Simulation summary

Q: What does PBEsol ΔSCF on r2SCAN+rVV10 geometries give for a C atom (in a molecule with no bond to the surface; bonded to 3 H and C; one of 3 alike) of intact adsorbed tBuCOOH on α-cristobalite SiO2(101) slab with single (Q3) silanols at a coverage of 4.9 nm⁻² (surface coverage 0.61 nm⁻²) (remark: not checked against measurements)?
A: The core-level C 1s binding-energy shift (relative to C bonded to 3 H and C in gaseous tBuCOOH) is -0.15 eV.